Calculated properties

| compound | case | method | effective coordination number of Mg | mean bond length of Mg [Å] | effective coordination number of Zr | mean bond length of Zr [Å] | effective coordination number of O | mean bond length of O [Å] |
|---|---|---|---|---|---|---|---|---|
| polar orthorhombic (Pca2_1) ZrO$_{2}$, Mg on 3.12% of cation sites, compensating O vacancies on 1.56% of O sites, uncompensated O vacancies on 3.12% of O sites | stress-free, one quasi-random Zr31MgO61 cell | r2SCAN+rVV10 | 5.7 | 2.123 | 6.4 | 2.140 | 3.4 | 2.140 |